Calculated properties

- fluorinated rutile SnO2(110), with 4.7 terminal F and 4.7 bridging F per nm², recoil ejection of F from the surface, kick along the outward normal to the F atom, which has 1 F-Sn bond to the surface and is outermost, 1.29 nm² cell at 0 K, one trajectory after a recoil of 4.687 eV: r2SCAN molecular dynamics normal kinetic energy of the F atom at 8.31 fs 3.17 eV, normal kinetic energy of the F atom at 19.38 fs 1.50 eV, normal kinetic energy of the F atom at 35.59 fs 0.67 eV, normal kinetic energy of the F atom at 56.59 fs 0.39 eV
- monolayer MoS2 decorated with F at 1.4 per nm², recoil ejection of F from the surface, 2.715 eV F recoil perpendicular to and away from the surface, outermost site, 1 F–S surface bond, cell area 1.40 nm², 0 K, one run: r2SCAN molecular dynamics normal kinetic energy of the F atom at 10.26 fs 2.05 eV, normal kinetic energy of the F atom at 23.44 fs 1.19 eV, normal kinetic energy of the F atom at 40.62 fs 0.74 eV, normal kinetic energy of the F atom at 60.23 fs 0.59 eV, normal kinetic energy of the F atom at 79.84 fs 0.55 eV